1. rhombohedral AgSn2As2 in R-3m, #166: PET-MAD-S 1.6 (machine-learned potential) formation energy 0.03 eV per atom
2. tetragonal Mo9NiSi6 in I-42m, #121: GGA-PBE lattice constant a 9.580 Å, lattice constant c 4.922 Å
3. rhombohedral lithium hexafluorophosphate in R-3, #148, ε_biax = +2% in the (0001) plane: PBE+D4 volume 11.4 Å³ per atom
4. monoclinic MoFeAl6 in C2/m, #12: GGA-PBEsol lattice constant a 8.904 Å, lattice constant b 3.631 Å, lattice constant c 7.791 Å, density 4.604 g/cm³, mean distance to the nearest neighbour 2.641 Å, β of the conventional cell 116.1 °
5. calcite-type VBO3 in R-3c, +2.4% biaxial strain in the (0001) plane: GGA-PBEsol strain normal to the (0001) plane -2.624 %
6. Zn4Se2TeS in Amm2: GGA-PBEsol volume 22.9 Å³ per atom
7. monoclinic CoNi3O4 in P2/m, #10, uniaxially strained by -0.75% along [100]: GGA-PBEsol magnetic moment 0.12 μB per atom
8. orthorhombic In4PAs3 in Pmm2, #25, (001) plane strained biaxially by +2.4%, remaining dimensions unchanged: GGA-PBEsol energy relative to the unstrained cell 11.71 meV/atom, mean in-plane stress, positive in tension 2.726 GPa